DFT results

Compound; System; Method; Remark; Result
gas-phase reaction Zn(OiPr)2 + H2S → Zn(OiPr)(SH) + iPrOH; -; r²SCAN-D4//PBE0-D3(BJ); not checked against measurements; ΔH(298 K) of reaction -52.5 kJ mol⁻¹
SnH4 adsorbed on α-cristobalite SiO2(101) with 4.9 × 10¹⁴ single silanols per cm²; molecular adsorption, coverage 0.61 nm⁻²; r²SCAN+rVV10; -; "net atoms-in-molecules (Bader) charge on the adsorbate 0.02 e; ΔE_vac on adsorption 0.02 eV"